Calculated properties

We ran r2SCAN on the (110) surface of Ti5Ru3 in P4/mmm (8.6 Å film) and found that its surface formation energy is 2.37 J/m2.
We ran PBEsol+D3(BJ) on a Bi atom occupying an As lattice site (Bi_As) (site 3 of 4) in monoclinic Ga5InN2As4 in Pm (1 in 8) (remark: doubtful: it includes the strain energy of another functional's geometry) and found that its energy of substitution is 1.22 eV.
When a (100) slab of tetragonal nickel zinc germanide Ni4Zn3Ge in I4/mmm (9.6 Å film) is calculated with LDA, the E_vac − EF is 4.49 eV.
When a Zr atom occupying a Hf lattice site (Zr_Hf) in rhombohedral Hf-Ni-Al compound Hf2NiAl3 in R-3m (1 in 8) is calculated with r2SCAN, the unit cell dimension a is 5.218 Å, the cell length c is 12.29 Å, the average distance from the impurity site to the 16 nearest atoms is 3.063 Å and the ΔV_atom/V_atom is 0.435 %.
We ran HSE06 on monoclinic sodium silver fluoride NaAgF2 in C2/m and found that its calculated energy band gap is 3.67 eV.
We ran HSE06 on P substituting for O (4-fold site) in K2Al2O3F2 in C2/m (1 in 12) and found that its calculated largest spacing between adjacent energy levels near the Fermi level is 2.060 eV, its calculated occupied-unoccupied gap is 2.060 eV, its M_tot per cell is 1 Bohr magnetons and its max. atomic spin moment ms is 0.446 Bohr magnetons.
We ran r2SCAN+rVV10 on a (10-10) slab of hexagonal Co-Ni-Cu compound Co3Ni3Cu in P6_3/m (11.3 Å film) and found that its total magnetic moment per atom is 1.14 Bohr magnetons per atom.
We ran r2SCAN on a Sb atom occupying a S lattice site (Sb_S) (site 4 of 4) in triclinic HgCd4S4Se in P1 (1 in 16) (remark: doubtful: the moment doesn't fit the electron count, so bands are partly filled on this k-mesh) and found that its calculated largest spacing between adjacent energy levels near the Fermi level is 0.551 eV and its calculated occupied-unoccupied gap is 0.000 eV.
When a Fe atom occupying a Mn lattice site (Fe_Mn) (site 1 of 2) in triclinic MnZnSiO5 in P-1 (1 in 4) is calculated with r2SCAN+rVV10 (remark: not the ground state), the M_tot per cell is 13 Bohr magnetons and the max. atomic spin moment ms is 3.195 Bohr magnetons.
When a (001) slab of orthorhombic magnesium rhodium silicide MgRh2Si in Cmcm (7.0 Å film) is calculated with PBEsol+DMFT, the highest long-lived on-site d-electron moment in the paramagnetic (PM) phase is 0.048 Bohr magnetons, the maximum equal-time d-shell moment is 1.091 Bohr magnetons and the quasiparticle mass enhancement 1/Z is 1.083.
We ran HSE06 on a neutral vacant S site (Va_S) (site 2 of 5) in trigonal Zn2Cd4S5Te in P3m1 (36-atom cell, from the pure elements) (remark: doubtful: it includes the strain energy of another functional's geometry) and found that its ΔEf is 2.94 eV.
When monoclinic Nb3TaAs2P2 in Cm is calculated with PET-MAD-S 1.6 (machine-learned potential), the compression modulus is 164 GPa.
We ran r2SCAN+SOC on an As atom occupying a Ge lattice site (As_Ge) (5-fold site) in orthorhombic calcium iridium indium germanide Ca2Ir4InGe3 in C222 (1 in 9) and found that its density of states N(E) averaged over approximately EF ± 0.4 eV is 0.381 states/eV per atom.
We ran GFN1-xTB (tight binding) on a neutral Mo vacancy in WTiMo2S8 in Imm2 (24-atom cell) (remark: doubtful: the cell, or its vacuum, may be too small for this result) and found that its density of states N(E) averaged over approximately EF ± 0.4 eV is 0.537 states/eV per atom.
When a Si atom occupying an Al lattice site (Si_Al) in hexagonal Hf-Pd-Al compound Hf2PdAl3 in P6_3/mmc (1 in 18) is calculated with MACE-MPA-0 (machine-learned potential), the energy of substitution is 0.08 eV.
We ran PET-OMat-S (machine-learned potential) on a (001) slab of orthorhombic niobium platinum silicide NbPtSi in Pnma (7.4 Å film) and found that its surface formation energy is 2.16 J/m2.
When a two-dimensional crystal of rhombohedral CBiO3 in R-3m (1 layer) is calculated with r2SCAN+D3(BJ), the ionisation energy is 5.63 eV.
We ran PBEsol+SOC on a Ge atom occupying a Ta lattice site (Ge_Ta) in β-trilithium tantalate (1 in 4) and found that its M_tot per cell is 0.999 Bohr magnetons, its max. atomic spin moment ms is 0.386 Bohr magnetons and its maximum absolute local orbital moment is 0.002 Bohr magnetons.
When trigonal scandium indium tin fluoride ScInSnF6 in P3 is calculated with r2SCAN+rVV10 (remark: doubtful), the wavenumber of the lowest-lying optical phonon at the Brillouin zone centre (negative if imaginary) is 29.71 cm-1.
When Mo4InGeC2 in P-6m2 is calculated with PET-OMat-S (machine-learned potential), the compression modulus is 177 GPa.
When tetragonal Pt-Ga-Al compound PtGaAl4 in I4_1/amd is calculated with HSE06 (remark: doubtful: it includes the strain energy of another functional's geometry), the formation energy is -0.57 eV atom⁻¹.
When a neutral Pd antisite on the Bi site (Pd_Bi) (site 3 of 3) in tetragonal Sr-Pd-Ag-Bi compound Sr2Pd3AgBi4 in P-4m2 (30-atom cell) is calculated with r2SCAN, the mean outward NN displacement Δr around the defect is -0.177 Å and the maximum host-atom displacement is 0.377 Å.
When a Se atom occupying a S lattice site (Se_S) (site 1 of 4) in hexagonal titanium molybdenum tantalum sulfide TiMo2TaS8 in P-6m2 (4.17% Se) is calculated with r2SCAN+rVV10, the density of states N(E) averaged over approximately EF ± 0.4 eV is 0.297 states/eV per atom.
We ran HSE06+D3(BJ) on an Al atom occupying a Ti lattice site (Al_Ti) in trigonal Sn3TiS2Se6 in P3m1 (1 in 4) (remark: doubtful: it includes the strain energy of another functional's geometry) and found that its energy of substitution is 2.00 eV.
When a (100) slab of tetragonal V-Cu-Al compound VCuAl in P4/nmm (7.6 Å film) is calculated with HSE06, the density of states N(E) averaged over approximately EF ± 0.2 eV is 0.282 states/eV per atom.
We ran HSE06 on a slab cut parallel to the (0001) plane of Fe-Ni compound Fe7Ni2 (about 7 Å thick ({111} on the underlying cubic axes), with Ru for the outermost Fe) and found that its density of states N(E) averaged over approximately EF ± 0.2 eV is 0.289 states/eV per atom, its spin polarization ratio near the Fermi energy is -25.04 % and its max. atomic spin moment ms is 3.279 Bohr magnetons.
We ran r2SCAN on a (100) slab of tetragonal HgAg2SiSe4 in I-42m (5.8 Å film) and found that its E_vac − E_CBM is 4.47 eV.
We ran r2SCAN on a (10-10) slab of hexagonal Mn-Ni compound Mn3Ni in P6_3/mmc (8.5 Å film) and found that its surface formation energy is 2.99 J/m2.
We ran r2SCAN on a neutral vacant Sr site (Va_Sr) (10-fold site) in triclinic Sr2B2S5 in P1 (36-atom cell) and found that its mean outward NN displacement Δr around the defect is 0.166 Å and its maximum host-atom displacement is 0.900 Å.
When the (010) surface of Zn3SeTe2 in Cc (12.6 Å film) is calculated with LDA, the calculated energy band gap is 1.43 eV.
When a (110) slab of monoclinic Cs3BP2 in C2/c (13.2 Å film) is calculated with HSE06, the E_vac − E_CBM is 1.02 eV.
When Mg4Y5Zn in P4/mmm is calculated with PBEsol, the stiffness matrix element C33 is 53.22 GPa, the stiffness matrix element C44 is 44.30 GPa and the polycrystalline Poisson's ratio ν (Hill average) is 0.281.